Calculated properties

| compound | system | functional | remark | theoretical mean energy of the impurity band in the gap (above the valence band edge) [eV] | theoretical bottom of the impurity band in the gap (above the valence band edge) [eV] | theoretical top of the impurity band in the gap (above the valence band edge) [eV] | filling of the impurity band in the gap [%] | share on Cd of the impurity band in the gap [%] | share on Cd's neighbors of the impurity band in the gap [%] |
|---|---|---|---|---|---|---|---|---|---|
| F-43m BP with [Cd_B] = 2.7×10²¹ cm⁻³ (6.25% of B sites) | periodic array of neutral dopants, at the undoped r2SCAN lattice, no spin-orbit coupling | r2SCAN | not checked against measurements; its carriers are neither clearly free nor bound; the valence band edge is ill-defined | 0.16 | -0.25 | 0.71 | 59 | 14 | 33 |